First-principles data

## reaction MoCp2Cl2* + Si* → MoCp2Cl* + SiCl* on Mo(110) precovered with 11.4 Si per nm², 1.75 nm² cell
harmonic transition-state theory on RPBE//rev-vdW-DF2 results
remark: the surface itself rearranges; may be too fast, as any rise to the separated fragments isn't counted
log10 k_fwd (s⁻¹ per site, unit coverages) at 200 °C: 10.6
log10 k_fwd (s⁻¹ per site, unit coverages) at 300 °C: 11.2
log10 k_fwd (s⁻¹ per site, unit coverages) at 400 °C: 11.6

## step *Rh(acac)3 + *O → *Rh(CH3C(O)CHC(CH2)O)(acac)2 + *OH on the (100) facet of rhodium, acac: acetylacetonate
harmonic transition-state theory on r2SCAN+rVV10//rev-vdW-DF2 results
remark: the same calculation in rev-vdW-DF2 missed its lab check on barriers
log10 k_fwd (s⁻¹ per site, unit coverages) at 200 °C: 3.5
log10 k_fwd (s⁻¹ per site, unit coverages) at 300 °C: 5.1
log10 k_fwd (s⁻¹ per site, unit coverages) at 400 °C: 6.2
lg(k_rev/s⁻¹) at 300 °C, site-normalised, unit coverages: -13.8

## reaction Ir(MeCp)(chd)* → Ir(chd)* + (MeCp)* on Ir(211) precovered with 5.5 H per nm², 1.82 nm² cell, chd: 1,3-cyclohexadiene
harmonic transition-state theory on rev-vdW-DF2 results
remark: this method missed its lab check on clean surfaces' barriers; an adsorbate's ring lies on the surface, and has nearly left its metal; may be too fast, as any rise to the separated fragments isn't counted
log10(k1/s⁻¹), forward step, T = 200 °C: 12.0
log10(k1/s⁻¹), forward step, T = 300 °C: 12.3
log10(k1/s⁻¹), forward step, T = 400 °C: 12.5

## RuO4(ads) → RuO3(ads) + O(ads) on RuAl(100) (Al termination, H precoverage 16.7 nm⁻²), 1.07 nm² cell
harmonic transition-state theory on r2SCAN+rVV10//rev-vdW-DF2 results
remark: the same calculation in rev-vdW-DF2 missed its lab check on clean surfaces' barriers; the surface itself rearranges; the layer rearranges into a higher form than its reference, and a lower one may exist; the saddle has no imaginary mode on a rigid slab; may be too fast, as any rise to the separated fragments isn't counted
log10(k1/s⁻¹), forward step, T = 200 °C: 2.4
log10(k1/s⁻¹), forward step, T = 300 °C: 4.3
log10(k1/s⁻¹), forward step, T = 400 °C: 5.6

## dissociation of adsorbed HCHO into CH2* and O* on Ru(0001) bearing 1.3 hexafluoroacetylacetonate per nm², 1.59 nm² cell, hfac: hexafluoroacetylacetonate
harmonic transition-state theory on r2SCAN+rVV10//rev-vdW-DF2 results
remark: the same calculation in rev-vdW-DF2 missed its lab check on clean surfaces' barriers
log10(k1/s⁻¹), forward step, T = 200 °C: 4.2
log10(k1/s⁻¹), forward step, T = 300 °C: 5.8
log10(k1/s⁻¹), forward step, T = 400 °C: 6.9
lg(k_rev/s⁻¹) at 300 °C, site-normalised, unit coverages: -7.3

## the reaction HCO* → CH* + O* on Al-terminated D023-ZrAl3(110)
harmonic transition-state theory on optB88-vdW//rev-vdW-DF2 results
remark: the same calculation in rev-vdW-DF2 missed its lab check on barriers
log10(k1/s⁻¹), forward step, T = 200 °C: 11.2
log10(k1/s⁻¹), forward step, T = 300 °C: 11.6
log10(k1/s⁻¹), forward step, T = 400 °C: 11.9
lg(k_rev/s⁻¹) at 300 °C, site-normalised, unit coverages: -7.4

## SiH2Cl2* → SiH2Cl* + Cl* on Ni/Si-terminated NiSi(111) with 1.9 Me-amd per nm², 1.54 nm² cell, Me-amd: N,N'-dimethylacetamidinate
harmonic transition-state theory on RPBE//rev-vdW-DF2 results
remark: an adsorbed state may be short-lived; the search may have missed a lower arrangement of the layer; getting through the layer probably has a higher barrier; an earlier saddle may be higher
log10(k1/s⁻¹), forward step, T = 200 °C: 6.4
log10(k1/s⁻¹), forward step, T = 300 °C: 7.2
log10(k1/s⁻¹), forward step, T = 400 °C: 7.8

## the reaction Ni(CH2CHCH2)2* → Ni(CH2CHCH2)* + CH2CHCH2* on Al/Ni-terminated NiAl(110) precovered with 5.3 C2H5 per nm², 0.94 nm² cell
harmonic transition-state theory on RPBE//rev-vdW-DF2 results
remark: the layer has a lower arrangement that the search missed; the layer rearranges into a higher form than its reference, and a lower one may exist; may be too fast, as any rise to the separated fragments isn't counted; the reactant is unbound in this method, so this means little
log10(k1/s⁻¹), forward step, T = 200 °C: -22.8
log10(k1/s⁻¹), forward step, T = 300 °C: -16.7
log10(k1/s⁻¹), forward step, T = 400 °C: -12.5